compound; space group; case; theory; remark; result; experiment
V3Al; Pm-3n; In substituting for Al, 1 in 8; HSE; -; substitutional energy 0.5 eV; -
strontium digermanide; R-3m, rhombohedral; As(Ge) (site 1 of 2), 1-in-16 replacement; GGA-PBEsol; -; substitutional energy -0.2 eV; -
C3 Si2 Ta1; P3m1, trigonal; (11-20) slab, 4.2-Å-thick slab; r²SCAN; -; "average nearest-neighbour interatomic distance 1.768 Å; height difference between the highest and lowest nuclei in the film 3.126 Å; minimum nearest-neighbour distance 1.369 Å"; -
4H-zinc sulfide; -; Ca(Zn) (site 2 of 2), 1-in-16 replacement; GGA-PBEsol; -; substitutional energy -1.4 eV; -
Sc3Ni2Ga; P4/mmm; Co substituting for Ni, 1 in 8; TM; -; N(E) within ~0.4 eV of EF 0.664 states/eV per atom; -
Ga1 Ge4 La2 Ni3; P-4m2, tetragonal; Ga(La) (q = 0), vs. pure elements, 30 atoms/cell; HSE; doubtful: it includes the strain energy of another functional's geometry; defect formation energy 3.8 eV; -
Fe9 Ni2 Pt1; P4/mmm, tetragonal; Ag(Fe) (next to 8 Fe), 1-in-18 replacement; SOGGA; -; "N(E) within ~0.4 eV of EF 1.231 states/eV per atom; spin polarization around the Fermi energy -28.16 %; largest atomic spin magnetic moment 2.599 μ_B"; -
Cd4 Fe1 O1 Se4; I-4, tetragonal; (1 0 0) slab, 13.6-Å-thick slab; r2SCAN+rVV10; -; magnetic moment 0.4 μB/atom; -
W2SeTe3; Pm; sheet, 2 layers; rVV10; -; N(E) within ~0.2 eV of EF 0.213 states/eV per atom; -
ordered HfAs0.5P0.5; R3m, rhombohedral; Zr(Hf) (site 2 of 2), 1-in-26 replacement; r2SCAN+SOC; -; N(E) within ~0.4 eV of EF 0.179 states/eV per atom; -
Cr3 N1; P6_322, hexagonal; (11-20) slab, 11.5-Å-thick slab; r2SCAN+rVV10; -; N(E) within ~0.2 eV of EF 0.895 states/eV per atom; -
Mo1 V3; Fm-3m, cubic; (1 1 0) slab, 8.5-Å-thick slab; WC; doubtful: it includes the strain energy of another functional's geometry; surface energy γ 2.9 J/m^2; -
ordered Hf0.25Zr0.75P; P3m1, trigonal; v(P) (q = 0) (site 2 of 4), 32 atoms per supercell; AM05; -; N(E) within ~0.4 eV of EF 0.365 states/eV per atom; -
cotunnite HfO2; Pnma; -; PBE0; -; "computed widest band gap in the vicinity of the Fermi level 5.594 eV; computed electronic gap between occupied and empty levels 5.594 eV"; HfO2 (phase not stated): band gap 5.68 eV (approximate value)
Au1 Ba1 Ge2 Pd1; Cmme, orthorhombic; Sr(Ba), 1-in-6 replacement; r²SCAN; -; N(E) within ~0.4 eV of EF 0.467 states/eV per atom; -
Au1 In1; -; (001)-oriented slab, approximately 13 Å thick, with Pd on the outermost In sites; GGA-PBEsol; -; vacuum work function 4.8 eV; -